We ran r2SCAN on the (111) surface of Gd3Y13O24 [P1] and found that its surface energy σ is 1.07 J m⁻².
We ran r2SCAN on V3P5 [Cm] and found that its formation energy per atom is -0.70 eV/atom.
When Co4RuBe20Al4Si [R3m] is calculated with r2SCAN, the formation energy per atom is -0.33 eV/atom.
When NaSbSe2 [R-3m] is calculated with HSE06 with spin-orbit coupling where it matters, the electron effective mass m* is 0.20 m_e.
When Ta2Fe4GaAl [R-3m] is calculated with r2SCAN, the formation energy per atom is -0.22 eV/atom.
We ran r2SCAN on ScMgAl2 [P4/mmm] and found that its mean atomic volume is 18.6 Å³/atom.
We ran r2SCAN on BeBON [R3m] and found that its formation energy per atom is -2.03 eV/atom.
When Pm5Ni2 [C2/c] is calculated with r2SCAN, the phonon-limited resistivity at room temperature along the most conductive direction (r2SCAN) is 231.72 μΩ·cm.